| crystal | space group | theory | result |
|---|---|---|---|
| SrSn2As2 | R-3m | DFT (PBE) | volumetric mass density 5.49 g cm⁻³; formation energy with respect to competing phases -45 meV atom⁻¹; atomization energy per atom 3.33 eV per atom; density of states at the Fermi level 0.03 per eV per atom |
| NiPo₆Y₂ | Amm2 | r2SCAN+rVV10 | volumetric mass density 9.13 g cm⁻³; formation energy with respect to competing phases 91 meV atom⁻¹; atomization energy per atom 3.84 eV per atom; density of states at the Fermi level 0.38 per eV per atom |
| H₆K₃Pt | P3̄m1 | DFT (PBEsol) | volumetric mass density 2.64 g cm⁻³; density of states at the Fermi level 0.10 per eV per atom |
| HK₂NbO₄ | Cm | DFT (r2SCAN) | volumetric mass density 3.65 g cm⁻³; atomization energy per atom 4.99 eV per atom |
| Au₂In₃ | P3̄m1 | DFT (r2SCAN) | volumetric mass density 10.55 g cm⁻³; formation energy with respect to competing phases 69 meV atom⁻¹; atomization energy per atom 3.04 eV per atom; density of states at the Fermi level 0.34 per eV per atom |
| Ag₃As₂KRb₂ | R3̄m | r2SCAN+rVV10 | volumetric mass density 4.94 g cm⁻³; atomization energy per atom 2.67 eV per atom |
| LiNb₂S₄ | P3̄m1 | DFT (r2SCAN) | volumetric mass density 4.29 g cm⁻³; formation energy with respect to competing phases 29 meV atom⁻¹; atomization energy per atom 5.14 eV per atom; density of states at the Fermi level 0.40 per eV per atom |
| Ba₂CeO₆Pt | Fm3̄m | DFT (r2SCAN) | volumetric mass density 7.81 g cm⁻³; formation energy with respect to competing phases -56 meV atom⁻¹; atomization energy per atom 5.72 eV per atom |
| CuNiSn₂ | P6₃/mmc | DFT (r2SCAN) | volumetric mass density 8.14 g cm⁻³; formation energy with respect to competing phases 20 meV atom⁻¹; atomization energy per atom 3.86 eV per atom; density of states at the Fermi level 0.31 per eV per atom |
| As₂LaRu₂ | I4/mmm | r2SCAN+rVV10 | volumetric mass density 8.67 g cm⁻³; formation energy with respect to competing phases 6 meV atom⁻¹; atomization energy per atom 5.62 eV per atom; density of states at the Fermi level 0.45 per eV per atom |
| Na5SbS4Br2 | Amm2 | DFT (PBEsol) | volumetric mass density 2.70 g cm⁻³ |
| AuLaPt | Pnma | DFT (PBEsol) | volumetric mass density 13.51 g cm⁻³; density of states at the Fermi level 0.40 per eV per atom |